Simulation summary

Task: estimate the vdW-DF2 result for MeOH adsorbed on bare cubic TaN(100), distorted (intact molecule, surface coverage 0.65 nm^-2) (remark: the thin slab distorts; the surface is metastable, as it has a lower form).
Answer: closest bonding distance of adsorbate O to surface Ta 2.30 Å

Task: estimate the vdW-DF2 result for O2 on the bare tantalum (110) surface (coverage 0.81 per nm², reacted: split into 2 × O (on Ta), 1 O-O bond opened).
Answer: closest bonding distance of adsorbate O to surface Ta 2.07 Å